First-principles data

| Crystal | Symmetry | System | Functional | Remark | Result | experiment |
|---|---|---|---|---|---|---|
| W2MoGeSi5 | Cm | - | SevenNet-0 (machine-learned potential) | - | volume 14.0 Å3/atom | - |
| beta-germanium tetrabromide | - | P = 1 GPa | r2SCAN+D3(BJ) | - | longest Br bond length in the first coordination shell 2.278 Å; volume change -9.264 % | - |
| NiCoPt6 | P4mm | - | DFT-PBEsol | not the ground state | volume 14.0 Å3/atom | - |
| Cu2InScO4 | P-31m | +3% uniaxial strain along [0001] | GLLB-SC | - | directional harmonic mean hole mass ⟨1/m_h*⟩⁻¹ 2.560 mₑ | - |
| TiMoS4 | P-6m2 | - | r2SCAN+D3(BJ) | - | volume 18.4 Å3/atom | - |
| Pt3IrAl4 | R3 | - | PET-OMat-S (machine-learned potential) | - | volume 14.7 Å3/atom | - |
| vanadium dioxide(R) | - | -2.4% strain applied along the [001] axis | DFT-PBE | - | unit cell dimension a 4.621 Å; cell length c 2.774 Å; mass density 4.649 g/cm³; ⟨d_NN⟩ 1.911 Å; shortest bond length from O to its first coordination sphere 1.911 Å; longest O bond length in the first coordination shell 1.954 Å | unstrained VO2 (rutile, P42/mnm): a = 4.53, c = 2.869 Å (tetragonal high-temperature phase); unstrained VO2 (tetragonal, P42/mnm): density 4.65 g/cm³ (theoretical density) |
| lead iodide | - | free-standing 2D crystal, in-plane strain: +2%, biaxial | DFT-PBEsol | - | wavenumber of the lowest-lying optical phonon at the Brillouin zone centre (negative if imaginary) 58.32 cm⁻¹ | - |
| Ru2Ir5Co5 | P3m1 | (10-10) plane strained biaxially by +2% | DFT-PBEsol | - | net spin moment 0.65 μ_B/atom | - |
| ordered In0.5Ga0.5P0.5As0.5 | R3m | (0001) biaxial strain, ε_∥ = +1.5%, ε_⊥ = 0 | MACE-MPA-0 (machine-learned potential) | - | E_strained − E_unstrained 5.361 meV/atom; average in-plane normal stress (+ tensile, − compressive) 2.190 GPa | - |
| Ba2SrTi3O9 | Cmm2 | (010) biaxial strain, ε_∥ = -3.6%, ε_⊥ = 0 | DFT-PBEsol | - | calculated minimum direct band gap 1.803 eV | - |
| Li2NiTiS4 | P2/m | - | rSCAN | - | calculated band gap 0.00 eV | - |